DFT results

Within a constant relaxation time in r2SCAN with spin-orbit coupling, NaGeAs [R3m, rhombohedral] (temperature: 300, doping: 20) is found to have a Seebeck coefficient with 10²⁰ electrons per cm³ at 300 K from the bands alone of -122 μV/K and a Seebeck coefficient with 10²⁰ holes per cm³ at 300 K from the bands alone of 146 μV/K. Within a constant relaxation time in r2SCAN with spin-orbit coupling, ordered GeTe0.8Se0.2 [R3m, rhombohedral] (temperature: 300, doping: 20) is found to have a Seebeck coefficient with 10²⁰ electrons per cm³ at 300 K from the bands alone of -91 μV/K and a Seebeck coefficient with 10²⁰ holes per cm³ at 300 K from the bands alone of 90 μV/K. HoCuPF [P4/nmm, tetragonal] (temperature: 300, doping: 20) was studied in a constant relaxation time in r2SCAN with spin-orbit coupling, where its Seebeck coefficient with 10²⁰ electrons per cm³ at 300 K from the bands alone equals -47 μV/K and its Seebeck coefficient with 10²⁰ holes per cm³ at 300 K from the bands alone equals 115 μV/K. AgCdGaTe3 [Cm, monoclinic] (temperature: 300, doping: 20) was studied in a constant relaxation time in r2SCAN with spin-orbit coupling, where its Seebeck coefficient with 10²⁰ electrons per cm³ at 300 K from the bands alone equals -69 μV/K and its Seebeck coefficient with 10²⁰ holes per cm³ at 300 K from the bands alone equals 104 μV/K.